Calculated properties

GGA-PBEsol predicts that a lone Pt ad-atom on Mo(110) (before reaction with the surface) (remark: the same calculation in r2SCAN+rVV10 missed its lab check; the program warned about an electronic state) has a binding energy relative to the free atom (positive = bound) of 6.90 eV.
RPBE//r²SCAN+rVV10 predicts that the reaction Al* + 3 F* + 3 HCOOH(g) → Al(HCOO)3(g) + 3 HF(g) at the added Al atom (originally bonded to 5 F) on α-AlF3(01-12) with a single AlF3 ad-unit (1.92 nm² supercell) (remark: r2SCAN+rVV10 missed its lab check on which materials etch) has an energy change of the overall reaction per etched atom of 2.19 eV.